DFT results

When substitutional Zn (site 1 of 3) in open-framework Si (Si24) (space group Cmcm) (site fraction 1/60) is calculated with TM (remark: doubtful: the moment doesn't fit the electron count, so bands are partly filled on this k-mesh), the net magnetic moment of the simulation cell (spin only) is 1 Bohr magnetons and the largest local magnetic moment (spin contribution) is 0.163 Bohr magnetons.
We ran DFT (PBEsol) on the (001) surface of Ni3P (space group Cmcm) (9.9 Å film) and found that its WF is 4.24 eV.